ScLi₂O₆Cl in R3̄ | GGA-PBEsol | shear modulus (Hill average) 96.99 GPa | Young's modulus (Hill average) 236.5 GPa | elastic constant C11 257.6 GPa | elastic constant C12 59.17 GPa | elastic constant C13 89.88 GPa
AlGaScN₃ in I4mm | DD-PBE0 | computed smallest direct gap 1.554 eV